Q: What does GGA-PBE give for Hf9Fe6CoIn14 [Fm-3m]?
A: The enthalpy of formation is -0.21 eV atom⁻¹.

Task: estimate the r2SCAN+SOC result for PdPtAgZn [I4/mmm].
Answer: enthalpy of formation -0.34 eV atom⁻¹

Task: estimate the mBEEF result for Nb5Mn4Ru [P4/mmm] (remark: doubtful: it includes the strain energy of another functional's geometry).
Answer: enthalpy of formation -0.10 eV atom⁻¹

Task: estimate the SCAN result for Ir2GeB2 [I4/mmm] (remark: doubtful: it includes the strain energy of another functional's geometry).
Answer: enthalpy of formation -0.13 eV atom⁻¹

Q: What does WC give for Cd2Pb4Se3S3 [P1] (remark: doubtful: it includes the strain energy of another functional's geometry)?
A: The enthalpy of formation is -0.58 eV atom⁻¹.

Task: estimate the LDA result for CaFeC [P4/nmm] (remark: doubtful: it includes the strain energy of another functional's geometry).
Answer: enthalpy of formation -0.26 eV atom⁻¹

Task: estimate the revTPSS result for anatase (TiO2) (remark: doubtful: it includes the strain energy of another functional's geometry).
Answer: enthalpy of formation -2.99 eV atom⁻¹
Experimentally, it has a formation enthalpy of -3.247 eV/atom (anatase, 298 K).

Q: What does optB88-vdW give for TiNb2Ru4Al [R-3m] (remark: doubtful: it includes the strain energy of another functional's geometry)?
A: The enthalpy of formation is -0.55 eV atom⁻¹.

Task: estimate the HSE06 result for Cs4Mg2SnSi [Amm2].
Answer: enthalpy of formation -0.05 eV atom⁻¹

Q: What does r²SCAN give for La2HfRh4Pb3 [P-4m2]?
A: The enthalpy of formation is -0.57 eV atom⁻¹.

Q: What does TPSS give for Sn4PbSi3 [Amm2] (remark: doubtful: it includes the strain energy of another functional's geometry)?
A: The enthalpy of formation is 0.24 eV atom⁻¹.

Q: What does GGA-PBEsol give for Ta2MoRe [Fm-3m]?
A: The enthalpy of formation is -0.33 eV atom⁻¹.

Q: What does GGA-PBEsol give for BaCaHgP2 [Cmc21]?
A: The enthalpy of formation is -0.92 eV atom⁻¹.

Task: estimate the revTPSS result for YZr4TiGe4 [P4/m] (remark: doubtful: it includes the strain energy of another functional's geometry).
Answer: enthalpy of formation -0.87 eV atom⁻¹

Task: estimate the GGA-PBEsol result for In8N4P2SbAs [Cm].
Answer: enthalpy of formation 0.14 eV atom⁻¹

Q: What does HSE06 give for Sr2PdLi [P4/mmm]?
A: The enthalpy of formation is -0.33 eV atom⁻¹.